Relaxed structures from a DFT study of F on N's site next to P on N's site in GaN (P63mc)

They can include metastable forms, forms that only their symmetry keeps from distorting, and reference structures, such as a clean host or a free molecule. Many lattices were held, and may come from another functional. Learned potentials proposed many of the starting structures, and made any amorphous part.

A supercell with the defect (1 F, 78 Ga, 76 N and 1 P atoms, charge +1, net moment 1 μB), relaxed in HSE06:
156
Lattice="11.1438 -2.7574 5.1846 -1.592 -8.2721 10.3692 6.3679 -5.5148 -10.3692" pbc="T T T"
N 7.956 -6.434 -8.416
Ga 6.357 -7.352 -7.792
N 9.554 -7.37 -5.858
N 12.749 -7.359 -5.817
N 6.361 -7.338 -5.846
N 4.749 -4.59 -5.838
Ga 6.381 -9.161 -5.186
Ga 7.963 -6.453 -5.249
Ga 11.14 -6.472 -5.244
Ga 4.779 -6.426 -5.189
N 7.964 -6.473 -3.309
N 11.132 -6.483 -3.284
N 6.34 -3.66 -3.299
N 6.372 -9.187 -3.232
N 9.552 -9.211 -3.235
N 12.736 -9.204 -3.233
N 15.91 -9.192 -3.24
N 4.783 -6.43 -3.231
N 3.181 -3.676 -3.228
Ga 7.966 -4.596 -2.853
Ga 4.779 -10.093 -2.586
Ga 7.956 -10.115 -2.595
Ga 11.147 -10.126 -2.598
Ga 14.33 -10.12 -2.598
Ga 9.534 -7.377 -2.618
Ga 12.732 -7.375 -2.602
Ga 15.903 -7.358 -2.603
Ga 6.376 -7.35 -2.599
Ga 4.785 -4.593 -2.597
F 11.392 -5.02 -0.962
N 9.564 -7.469 -0.655
N 6.354 -12.871 -0.62
N 4.757 -10.124 -0.635
N 7.942 -10.135 -0.64
N 11.163 -10.143 -0.643
N 14.348 -10.122 -0.644
N 6.35 -7.404 -0.641
N 12.756 -7.41 -0.641
N 3.19 -7.35 -0.635
N 4.748 -4.59 -0.64
P 8.141 -4.566 -0.635
N 3.179 -1.84 -0.624
Ga 7.946 -11.96 0.007
Ga 11.148 -11.967 -0.002
Ga 4.767 -11.949 0.023
Ga 14.336 -11.948 -0.001
Ga 9.556 -9.291 -0.005
Ga 3.181 -9.187 0.004
Ga 6.342 -9.228 -0.001
Ga 12.764 -9.248 0
Ga 4.786 -6.432 0.005
Ga 14.314 -6.429 0.006
Ga 3.159 -3.682 0.002
Ga 1.586 -0.924 0.007
Ga 7.965 -6.652 0.092
Ga 11.141 -6.713 0.059
Ga 6.244 -3.583 0.072
N 6.356 -9.196 1.949
N 9.56 -9.2 1.946
N 11.139 -6.431 1.945
N 3.177 -3.687 1.949
N 9.552 -14.705 1.956
N 11.147 -11.951 1.953
N 4.765 -11.947 1.968
N 7.958 -11.948 1.96
N 14.331 -11.943 1.954
N 3.169 -9.191 1.96
N 12.74 -9.194 1.952
N 7.958 -6.481 2.019
N 1.593 -6.432 1.95
N 4.777 -6.437 1.96
N 6.336 -3.664 2.006
N 9.573 -3.629 2.1
Ga 6.36 -12.869 2.579
Ga 9.556 -12.869 2.579
Ga 12.742 -12.861 2.588
Ga 4.764 -10.106 2.588
Ga 7.954 -10.101 2.575
Ga 11.15 -10.115 2.588
Ga 14.338 -10.108 2.597
Ga 3.181 -7.351 2.592
Ga 6.347 -7.371 2.624
Ga 9.552 -7.376 2.632
Ga 12.75 -7.361 2.601
Ga 1.587 -4.594 2.594
Ga 4.758 -4.604 2.615
Ga 7.948 -4.602 2.583
Ga 11.158 -4.594 2.633
Ga 3.182 -1.848 2.567
Ga 6.372 -1.826 2.608
N 6.361 -12.862 4.534
N 9.566 -12.876 4.541
N 12.742 -12.866 4.542
N 4.761 -10.095 4.534
N 7.958 -10.082 4.519
N 11.146 -10.103 4.539
N 3.183 -7.351 4.547
N 12.721 -7.356 4.542
N 1.596 -4.579 4.545
N 7.955 -4.608 4.544
N 14.318 -15.61 4.596
N 1.543 -10.087 4.568
N 6.359 -7.361 4.567
N 9.557 -7.357 4.564
N 4.773 -4.606 4.561
N 11.146 -4.609 4.568
Ga 4.744 -11.934 5.131
Ga 7.965 -11.919 5.085
Ga 11.167 -11.934 5.144
Ga 12.725 -14.694 5.206
Ga 3.178 -9.184 5.191
Ga 6.36 -9.195 5.19
Ga 9.553 -9.192 5.186
Ga 12.741 -9.191 5.183
Ga 1.62 -6.402 5.188
Ga 4.774 -6.441 5.198
Ga 7.955 -6.44 5.187
Ga 11.141 -6.441 5.201
Ga 3.188 -3.681 5.183
Ga 6.371 -3.689 5.181
Ga 9.541 -3.682 5.177
N 7.995 -11.913 7.035
N 11.151 -11.938 7.119
N 3.184 -9.192 7.141
N 6.372 -9.205 7.143
N 9.558 -9.185 7.135
N 1.589 -6.438 7.139
N 4.775 -6.448 7.146
N 7.958 -6.442 7.139
N 11.145 -6.435 7.142
N 12.715 -14.696 7.157
Ga 9.553 -12.899 7.45
Ga 12.726 -12.862 7.792
Ga 1.614 -10.119 7.799
Ga 4.777 -10.115 7.777
Ga 7.972 -10.101 7.776
Ga 11.144 -10.095 7.764
Ga 3.181 -7.355 7.782
Ga 6.37 -7.362 7.78
Ga -0.002 -7.33 7.807
Ga 9.553 -7.345 7.776
N 4.747 -10.057 9.733
N 11.162 -10.058 9.719
N 8.001 -9.969 9.725
N 3.171 -7.339 9.734
N 6.373 -7.344 9.732
N 9.576 -7.304 9.726
Ga 3.163 -9.163 10.374
Ga 6.358 -9.17 10.377
Ga 9.593 -9.105 10.38
Ga 11.201 -11.823 10.459
Ga 8.249 -11.668 10.58
N 6.37 -9.187 12.331
N 9.558 -9.176 12.336
N 11.162 -11.944 12.375
Ga 7.961 -10.053 13.035
